Computed values

Within HSE06 ΔSCF on r²SCAN geometries, a Zn atom (neighbours O at 1.94, 1.97 and 1.98 Å; H at 1.62 Å; nearest metal Ga at 2.91 Å; 1.62 Å from the defect) at interstitial H (charge -1; as H on metal; nearest metals Zn at 1.6 Å, Ga at 1.7 Å, Zn at 3.0 Å, Zn at 3.2 Å and Ga at 3.3 Å) in am-InGaZnO4 (remark: not checked against measurements; a learned potential made the glass; usually not the lowest form at this charge; without the cell's charged background, about 0.2 eV higher per unit of positive charge) is found to have a Zn 2p chemical shift in binding energy, referenced to the average of all Zn sites in the defect-free film of -0.03 eV. A Zn atom (with a share of the trapped electrons; neighbours O at 1.98, 1.99 and 2.06 Å; nearest metal Zn at 2.51 Å; 1.91 Å from the defect) at an O vacancy (charge 0; the missing O was bonded to 4 Zn; nearest metals Zn at 1.5 Å, Zn at 1.9 Å, Zn at 2.2 Å, Zn at 2.3 Å and Zn at 3.3 Å) in amorphous In-Zn oxide (In:Zn = 1:3) was studied in r²SCAN ΔSCF (remark: not checked against measurements; a learned potential made the glass; includes a lasting rearrangement of the glass), where its Zn 2p chemical shift in binding energy, referenced to the average of all Zn sites in the defect-free film equals -0.09 eV.